{"formula": "As-terminated In₀.₅Ga₀.₅As(001) capped with Al₂O₃", "case": "As atom (bonded to 2 Ga at 2.40 to 2.50 Å and 2 In at 2.64 to 2.72 Å; 3.2 Å from the defect's centre; 4.0 Å into the In0.5Ga0.5As from the interface) at O on As's site with added H (charge +2; 3.0 Å into the In0.5Ga0.5As from the interface) in a stack", "xc": "r²SCAN ΔSCF on HSE06 geometries", "remark": "atoms' shifts narrowly missed their lab check; one small model of the interface; the alloy is an ordered stand-in", "core-level As 3d binding-energy shift (relative to the mean line inside the In0.5Ga0.5As without the defect) [eV]": 0.53}
{"formula": "amorphous In-Ga-Zn oxide (In:Ga:Zn = 10:1:1)", "case": "In atom (bonded to 6 O; to 5 O without the defect; 3.73 Å from the defect) at an O vacancy (charge 0; the missing O was bonded to 3 In; nearest metals In at 1.7 Å, In at 2.1 Å, In at 2.1 Å, In at 3.1 Å and In at 3.6 Å)", "xc": "DFT-r2SCAN", "remark": "not checked against measurements; a learned potential made the glass; with the core hole its sign may differ", "initial-state In 1s binding-energy shift (relative to its element's mean in the defect-free film) [eV]": 0.08, "initial-state In 1s binding-energy shift (relative to the same atom without the defect) [eV]": 0.01}
{"formula": "Ru (hcp) bicrystal with a (101̄8) symmetric tilt boundary, rotation axis [12̄10]", "xc": "DFT-PBEsol", "remark": "not checked against measurements; the cut leaves faces that lie above the crystal's plain ones", "work of separation [J/m²]": 5.26}
{"formula": "amorphous phase of In-Ga-Zn-O with 3:1:2 cation stoichiometry", "case": "O atom (neighbours In at 2.04 Å (which has 6 O), In at 2.08 Å (6 O), In at 2.19 Å (6 O)), pristine, quenched model 7", "xc": "r²SCAN ΔSCF", "remark": "not checked against measurements; a learned potential made the glass", "core-level O 1s binding-energy shift (relative to its element's mean in the defect-free film) [eV]": -0.39}
{"formula": "clean W(110)", "case": "HfCl4 adsorbed on a full inhibitor layer of thiophene (bound by thiophene → C4H4S*; 2.7 per nm²), less one molecule per cell,, lateral cell area 1.48 nm², under 10 Pa of gas", "xc": "transition-state theory on rev-vdW-DF2//r²SCAN+rVV10", "remark": "not checked against measurements; with estimated vibrations", "log10 of the equilibrium fractional coverage by the intact molecule, ignoring reactions (250 °C)": 0.0}
{"formula": "aqueous Si(GeH₃)(OH)₂-GeH₃ + HF₂⁻ reaction (Si–Ge cleavage, SiGe cluster model)", "case": "associative attack at 1 molar etchant, with 3 more water molecules included explicitly", "xc": "PBE0-D3(BJ)/SMD//B3LYP-D4", "remark": "this method missed its lab check; ωB97M-V's barriers for Ge and SiGe are far above those from measured etch rates", "Gibbs energy barrier at 25 °C (largest rise from the reactants or any minimum reached first) [kJ/mol]": 56.3, "log10 of the Eyring rate per bond in s⁻¹ (25 °C, 1 mol/L of etchant)": 2.9}
{"formula": "a-InGaO (In:Ga = 1:1)", "case": "O atom (bonded to 1 In and 2 Ga; 3.23 Å from the defect) at an O vacancy (charge 0; the missing O was bonded to 2 In and 1 Ga; nearest metals In at 1.8 Å, In at 2.3 Å, Ga at 3.0 Å, Ga at 3.1 Å and Ga at 3.3 Å)", "xc": "LAK on r²SCAN geometries", "remark": "such values missed their lab check; a learned potential made the glass; the sign means little, as η is near 1", "quadrupole coupling C_Q of ¹⁷O [MHz]": 4.28}
{"formula": "the gas-phase dissociation Zr(SMe)4⁺ → Zr(SMe)3⁺ (rearranged) + SMe", "xc": "ωB97M-V//ωB97X-D3(BJ)", "remark": "not checked against measurements", "dissociation energy at 0 K [eV]": 1.81}
{"formula": "H-terminated 4H-SiC(112̄0)", "case": "reaction SiHCl(g) + H* → SiH2Cl* (insertion in a surface bond) at a surface Si atom, surface cell area 1.07 nm²", "xc": "ωB97M-V//r²SCAN+rVV10 with a CCSD(T) cluster correction", "remark": "not checked against measurements", "activation barrier (from the adsorbed state) [eV]": 0.41, "transition-state energy (relative to the separated reactants) [eV]": -0.22, "reverse barrier [eV]": 1.77}
{"formula": "a-Al₂O₃ (7.2 OH/nm²)", "case": "surface O atom (bonded to 2 Al; 4.9 Å below the adsorbate-free surface's top heavy atom) beside reacted CF2 (turned into CH2F2O (with H2O from the slab, with no bond to the surface)), adsorbate coverage of 0.90 per nm²", "xc": "r²SCAN+rVV10", "remark": "one small patch, and a learned potential made the glass; the surface is metastable, as it has a lower form; other products may be lower", "shortest bond length O-Al [Å]": 1.70, "longest bond length O-Al [Å]": 1.71}
{"formula": "a-InGaO (In:Ga = 3:1)", "case": "Ga atom (bonded to 4 O; 2.17 Å from the defect) at an O vacancy holding one H (charge +1; as H on metal; the missing O was bonded to 1 In and 2 Ga; nearest metals Ga at 1.8 Å, Ga at 2.2 Å, In at 2.3 Å, In at 3.2 Å and Ga at 3.2 Å)", "xc": "LAK on r²SCAN geometries", "remark": "such values missed their lab check; a learned potential made the glass", "quadrupole coupling C_Q of ⁷¹Ga [MHz]": 41.0}
{"formula": "Si dangling bond (backed by three Si) near the interface of HfO2/SiO2 on Si(001) (model 2)", "case": "in the silicon layer, 0.6 Å away from interface 4 with SiO₂, bottom (001) face", "xc": "HISS", "remark": "one site in one model; one charge is only metastable; the same calculation in HSE06 failed its lab check", "transition level above valence band of Si (+1/0) [eV]": -0.02}
{"formula": "lone Ir ad-atom on Mo(211)", "xc": "transition-state theory on RPBE with r²SCAN+rVV10's prefactor", "remark": "the same calculation in r2SCAN+rVV10 missed its lab check on barriers; the prefactor is assumed, and may be tenfold off", "rate per path of exchange with a surface atom (25 °C) [s⁻¹]": 1.1e-09, "rate per path of exchange with a surface atom (100 °C) [s⁻¹]": 2e-05, "rate per path of exchange with a surface atom (250 °C) [s⁻¹]": 1.4, "rate per path of exchange with a surface atom (400 °C) [s⁻¹]": 710}
{"formula": "4H-SiC (P63mc) doped with tin to 3.0×10²¹ cm⁻³ (6.25% of the carbon sites)", "case": "ordered neutral h-site dopants, 4 Si neighbors, undoped-host lattice (r2SCAN), site sym. 3m, w/o SOC", "xc": "HSE06 on r²SCAN geometries", "remark": "not checked against measurements; another form is close in energy, and other methods may prefer it; the doped cell is a semimetal; the conduction band edge is ill-defined", "shift on doping of the lowest level into which the conduction band edge splits [eV]": -3.240, "spectral weight of the lowest level into which the conduction band edge splits [%]": 9, "shift on doping of the second-lowest level into which the conduction band edge splits [eV]": -0.169, "spectral weight of the second-lowest level into which the conduction band edge splits [%]": 42, "shift on doping of the third-lowest level into which the conduction band edge splits [eV]": 0.465, "spectral weight of the third-lowest level into which the conduction band edge splits [%]": 32}
{"formula": "Co(MeCp)2 adsorbed on α-cristobalite SiO2(101) with 4.9 single silanols per nm²", "case": "coverage 0.61 per nm², intact", "xc": "RPBE-D3//r²SCAN+rVV10", "remark": "the same calculation in r2SCAN+rVV10 missed its lab check", "adsorption energy (negative if bound) [eV]": -0.70}
{"formula": "free-standing Hf₀.₅Zr₀.₅O₂ slab (parent phase: polar orthorhombic Pca21, orientation: (001), cation layers: 6)", "case": "polar along c, Hf and Zr ordered in alternate layers, positive face with 4 adsorbed H₂O minus 1 H⁺, negative face with 4 adsorbed H₂O plus 1 H⁺, all per 26 Å²", "xc": "HSE06 on r²SCAN+rVV10 geometries", "remark": "this method missed its lab check; some molecules are loosely bound and turn easily; sensitive to the arrangement of H; the k-mesh can miss a band edge", "ionisation energy (from the bulk band edge, polarization's positive face) [eV]": 7.38, "ionisation energy (from the bulk band edge, polarization's negative face) [eV]": 7.43}
{"formula": "an isolated pair of neutral Sc and W atoms", "case": "lowest electronic state found, spin-unrestricted", "xc": "scalar-relativistic r²SCAN", "remark": "spin-contaminated, so the true ground state's may differ", "net number of unpaired spins (1.6 Å apart)": 1, "net number of unpaired spins (2 Å apart)": 3}
{"formula": "bare (101)-oriented anatase TiO₂ substrate", "case": "ordered monolayer of the phosphonic acid C8H19O3P (R-PO(OH)2 → RPO3H* + H*, R = octyl, H* on a surface anion)", "xc": "optB88-vdW on rev-vdW-DF2 geometries", "remark": "not checked against measurements; a small difference, which magnifies errors", "reaction energy per added molecule (on going from 2.58 to 3.45 per nm², negative if favourable) [eV]": -3.0}
{"formula": "monoclinic HfO₂", "sg": "P2₁/c", "case": "interstitial H paired with F at the O position, O site surrounded by 3 Hf atoms averaging 2.08 Å away, m_tot(q = -1) = 1 μB, m_tot(q = -2) = 0 μB, q = -2 not in its ground-state configuration", "xc": "DD-r²SCAN", "remark": "one charge is never the lowest (negative U)", "transition level above valence band (-1/-2) [eV]": 6.29, "transition level below conduction band (-1/-2) [eV]": 0.29}
{"formula": "SiH₃SiH₂/ScSi(010) (Sc/Si-terminated, axis convention c < a < b)", "xc": "r²SCAN+rVV10//rev-vdW-DF2", "remark": "the same calculation in rev-vdW-DF2 missed its lab check", "formation energy (against SiH4(g) and H2(g)) [eV]": -1.73}
{"formula": "gas-phase reaction HfCpCl3 + SiF(OSiH3)3 → HfCpCl2F + SiCl(OSiH3)3", "case": "second reactant: a molecular model of a fluoride; surface modeled: silica", "xc": "ωB97M-V//ωB97X-D3(BJ)", "remark": "another of the model's groups binds in the highest saddle, which may lie too low", "Eckart tunneling factor at the highest transition state (100 °C)": 1, "Eckart tunneling factor at the highest transition state (200 °C)": 1, "Eckart tunneling factor at the highest transition state (300 °C)": 1, "Eckart tunneling factor at the highest transition state (400 °C)": 1}
{"formula": "a-Ta₂O₅ (4.7 OH/nm²)", "case": "reaction O-H* + HfCl4 → O-HfCl3* + HCl at a full inhibitor layer of (dimethylamino)trimethylsilane (bound by SiMe3(NMe2) + H* → SiC3H9* + C2H7N; 3.9 per nm²), less one molecule per cell,, 1.27 nm² surface unit cell", "xc": "optB88-vdW//r²SCAN+rVV10", "remark": "not checked against measurements; one patch of a glass that a learned potential made; the slab has a lower form", "transition-state energy (relative to the separated reactants) [eV]": 0.09, "activation barrier (from the adsorbed state) [eV]": 0.91, "shift of the transition-state energy by the inhibitor (inhibited less uninhibited surface, each at its best site) [eV]": 1.42, "reaction energy (from the separated reactants to the adsorbed products) [eV]": 0.01, "reaction energy (from the separated reactants to the separated products) [eV]": -0.38}
{"formula": "Σ5 (210)[001] symmetric tilt grain boundary in fluorite CoSi2", "xc": "r²SCAN + Landauer transport", "remark": "this method missed its lab check on pure metals' clean boundaries; a lower structure may exist", "specific resistance of one spin channel alone (spin up) [fΩ m²]": 9.02, "specific resistance of one spin channel alone (spin down) [fΩ m²]": 9.60}
{"formula": "Al₀.₆₇Sc₀.₃₃N (wurtzite), Y content 8.33% of cation sites", "case": "(0001) growth plane, +3% biaxial strain, disorder represented by a single quasi-random Al₂₈Sc₁₆Y₄N₄₈ supercell", "xc": "DFT-r2SCAN", "remark": "not checked against measurements", "static permittivity perpendicular to c (at fixed strain)": 10.63, "static permittivity along c (at fixed strain)": 17.42}